DFT results

one adsorbed Mg atom on an Zn(0001) substrate by r2SCAN+rVV10 => distance to the nearest Zn atom (at its lowest site) 2.88 Å, height above the clean surface's outermost atom (at its lowest site) 2.53 Å, Bader charge (at its lowest site) 0.58 e, magnitude of its Hirshfeld spin moment (at its lowest site) 0.00 μB, energy in the hcp hollow less that in the fcc hollow -0.001 eV